First-principles data

PET-OMat-S (machine-learned potential) gives elpasolite InKCs$_2$F$_6$ a cell volume per atom of 21 Å³/atom.
PBEsol predicts that Sn6CSe2 (space group C2/m) has a cell volume per atom of 24 Å³/atom.
PBEsol predicts that monoclinic BaTeF$_6$ (space group C2) (remark: doubtful) has an average nearest-neighbor distance of 2.124 Å.
PBEsol gives tetragonal IrErSi$_3$ (space group I4mm) (under uniaxial strain of -1.6% in the [001] direction) an avg. transverse strain ε$_T$ of 0.607 %.
PBEsol gives monoclinic In$_6$BAsP$_2$Sb$_4$ (space group Cm) an E$_f$ of 0.1 eV per atom.
PET-OMAD-S (machine-learned potential) predicts that monoclinic CdZnHfMg (space group Cm) has an arithmetic mean of the Voigt and Reuss shear moduli of 41.03 GPa, a modulus of elasticity (Hill average) of 105.5 GPa, a maximum zone-centre phonon frequency ω$_{max}$ of the modelled cell of 255.9 cm^-1, a ΔE vs. Pmmm order of -8.109 meV atom⁻¹, a Voigt-Reuss-Hill Poisson ratio ν$_{VRH}$ of 0.286 and a polycrystalline longitudinal elastic wave velocity v$_l$ of 4.028 km s⁻¹.
r2SCAN+rVV10 predicts that trigonal MoSiO$_2$ (space group P3m1) (at p = 2 GPa) has a change in cell volume of -1.803 %.
MS-B86bl predicts that trigonal VSnS$_4$ (space group P-3m1) (remark: doubtful: it includes the strain energy of another functional's geometry) has an E$_f$ of -0.5 eV per atom.
HSE06+D3 predicts that monoclinic Mo$_2$WS$_2$Se$_4$ (space group Cm) (biaxially strained by -2.4% in the (001) plane) has a computed band gap E$_g$ of 1.5 eV.
MACE-MPA-0+D3(BJ) (machine-learned potential) predicts that C2H6N10S2 (space group P-1) has a softest optical mode frequency at q = 0 (negative if unstable) of 80.50 cm^-1.
rev-vdW-DF2 predicts that orthorhombic ZnPt$_2$Ca$_2$ (space group Immm) has an E$_f$ of -0.9 eV per atom.
PBEsol gives RbClF6 (space group R-3m) a computed band gap E$_g$ of 3.2 eV.